Computed values

When Co1 Cu1 F6 Na2 (P21/c, No. 14) is calculated with r²SCAN+U, the m(Cu) is -0.76 Bohr magnetons and the m(Co) is 2.59 Bohr magnetons.